First-principles data

We ran r2SCAN on Sn2PbBaO6 [Amm2, #38] (-4.5% (100) biaxial strain, out-of-plane dimension fixed) and found that its mean distance to the nearest neighbour is 2.119 Å.
We ran HSE06@PBE on MoWO6 [C2/m, #12] and found that its calculated band gap is 1.92 eV.
We ran PBE on Ga2InB3N6 [P3m1, #156] (1.5 GPa) and found that its change in volume is -0.734 %.
When hexagonal Y2O2S [P-3m1, #164] is calculated with PBEsol, the volume is 16.0 Å³/atom.
We ran PBE on CuFe5Se6 [R-3, #148] (using the Mn5CuSe6 cell parameters) and found that its magnetic moment is 1.32 μB/atom.
We ran PBEsol on PbHgPt10Si2 [Pmmm, #47] (-1.5% (100) biaxial strain, out-of-plane dimension fixed) and found that its density of states within about 0.4 eV of the Fermi level is 0.428 states/eV per atom, its energy relative to the unstrained cell is 10.97 meV/atom and its mean in-plane stress, positive in tension is -7.560 GPa.
We ran PBE on ScInSi2O7 [C2, #5] and found that its bulk modulus is 153 GPa.
When Pd3P2S8 [P-3m1, #164] (ε_biax = -0.5% in the (0001) plane) is calculated with PBE0@PBE, the calculated smallest direct gap is 3.452 eV.